Computed values

YRuCo2Ga4 (R-3m) by DFT (r2SCAN) → atomic volume 15 Å^3/atom
rhombohedral Sr$_{3}$Ag$_{2}$ (#148), neutral $\mathrm{v_{Sr}}$ (14-fold site), 30-atom cell, Ag-rich by vdW-DF-C09 (remark: doubtful: it includes the strain energy of another functional's geometry) → defect formation enthalpy ΔH$_{f}$ 1.7 eV
triclinic Hf$_{4}$NO (#2) by DFT (LDA) → electronic DOS in a window of about ±0.4 eV centered on the Fermi energy 0.482 states/eV per atom
Rb2K2Mg4Bi3Sb (I4mm) by DFT-PBEsol → bulk modulus 21 GPa
rhombohedral Mo$_{7}$Cr (#166), $\mathrm{Cu_{Cr}}$, 1 in 4 by DFT (r2SCAN) → electronic DOS in a window of about ±0.4 eV centered on the Fermi energy 0.635 states/eV per atom
rhombohedral Sr$_{3}$Rh$_{2}$Cu (#167), neutral $\mathrm{v_{Rh}}$, 24-atom cell, from the pure elements by hybrid DFT (HSE06) (remark: doubtful: it includes the strain energy of another functional's geometry) → defect formation enthalpy ΔH$_{f}$ 0.6 eV
monoclinic In$_{3}$Al$_{2}$AsSb$_{4}$ (#5), $\mathrm{P_{Sb}}$ (site 3 of 4), 1 in 12 by DFT-PBEsol → substitution energy E$_{sub}$ -0.5 eV
rhombohedral PbSnO$_{3}$ (lead metastannate) (#148) by DFT (r2SCAN) → lattice parameter a 5.431 angstrom, c-axis lattice parameter 20.45 angstrom, density 7.131 g/cm³, mean nearest-neighbour distance 2.107 angstrom, minimum interatomic distance 2.068 angstrom; vs expt.: PbSnO3 (phase not stated): density 8.1 g/cm³
monoclinic CaTlI$_{3}$ (#11), sheet, 2 layers by rVV10 → energy of cleavage 0.3 J/m²
cubic CaAgCu$_{4}$ (#216), $\mathrm{Na_{Ca}}$, 1 in 4 by DFT-PBEsol → substitution energy E$_{sub}$ 1.2 eV
rhombohedral LaY$_{3}$Zn$_{3}$Ga (#160) by PET-OMat-S (machine-learned potential) → bulk modulus 54 GPa
Ru2CoNi2Al5 (P4mm) by OFR2 → electronic DOS in a window of about ±0.4 eV centered on the Fermi energy 0.431 states/eV per atom